First-principles data

Compound  Symmetry  System  Method  Calculated VBM–CBM gap [eV]  experimental value
BaSrZr2O6  Pmm2  -  GGA-PBE  3.12  -
ordered Mg0.5Zn0.5O  P3m1  +2% biaxial strain in the (11-20) plane  HSE06@PBE  3.42  Mg0.5Zn0.5O (alloy): band gap = 4.5 eV (film)
ordered Ge0.125Si0.875C  Pm  on the lattice of SnSi7C8  HSE06@PBE  3.01  -
Mg2SiGeO6  Cm  -  HSE03  5.12  -
Mn2Fe3Ni7  Fmmm  -0.5% biaxial strain in the (001) plane  r²SCAN  0.00  -
PbTiO3  Pm-3m  on the lattice of PbSnO3  GW (G0W0 from PBE)  2.73  -
CdMgZn2Te4  Pmm2  +1.5% uniaxial strain along [010]  HSE06@PBE  1.81  -
HfZr6TiN8  P2/m  -  LDA  0.00  -